- Ga₆Al₂P₄Sb₃As (space group Cm): PBEsol energy of formation -0.3 eV/atom
- Sc₂TiRh₃ (space group P4/mmm), (110) surface, 8.8 Å thick layer: PBEsol (remark: doubtful: the k-mesh, or the interpolation on it, may be too coarse) density of states within about 0.2 eV of the Fermi level 0.620 states/eV per atom
- Zn₃GaO₄ (space group I4̄2m), V_O[0], simulation box of 32 atoms: LDA density of states within about 0.4 eV of the Fermi level 0.094 states/eV per atom
- Ba3NiO4 (space group R-3c), P substituting for O (next to 6 Ba), 1 in 16: PBEsol net spin moment of the cell 7 μB, largest spin moment on one atom 1.246 μB